Simulation summary

Q: What does rMS-RPBEl give for a neutral As vacancy (site 2 of 3) in Ga6As5Sb (Pmm2) (24-atom cell) (remark: doubtful: the moment doesn't fit the electron count, so bands are partly filled on this k-mesh)?
A: The computed gap between filled and empty levels is 0.000 eV.

Task: estimate the DFT-PBEsol result for the (100) surface of NaIO3 (Pnma) (6.4 Å film).
Answer: computed smallest direct gap 3.662 eV